First-principles data

CrI6Na2Sn in R3, no. 146 / GGA-PBEsol / lowest zone-center optical phonon frequency (negative if imaginary): 36.32 cm-1
Al3AuRh2Zr3 in P-62m, no. 189 / r²SCAN / formation energy: -0.84 eV/atom
Co2MgMn in P4/mmm, no. 123, (001) biaxial strain, ε∥ = -2.25%, ε⊥ = 0 / TM / magnetic moment per atom: 0.84 μ_B/atom
Ga2HfIr2TiZn2 in P-4m2, no. 115 / HSE / formation energy: -0.62 eV/atom
AgCuGa4 in P4/mmm, no. 123 / HSE / volume: 17.9 Å3/atom
AsGaO3 in R3m, no. 160 / SCAN / formation energy: -1.64 eV/atom
Ti3ZnAl2 in Cmmm / PET-OMAD-S (machine-learned potential) / volume: 15.4 Å3/atom
scheelite O4ScV / HSEsol / lowest zone-center optical phonon frequency (negative if imaginary): 187.5 cm-1